Calculated properties

Cu$_4$I$_3$Cl in P$\bar{4}$3m, neutral Cu vacancy (V$_{Cu}$), 32-atom cell, from the pure elements | r2SCAN | formation energy -0.5 eV
MoCo$_2$Ni in I4/mmm, neutral Ni vacancy (V$_{Ni}$), 32-atom cell, from the pure elements | MS1 (remark: doubtful: it includes the strain energy of another functional's geometry) | formation energy 1.8 eV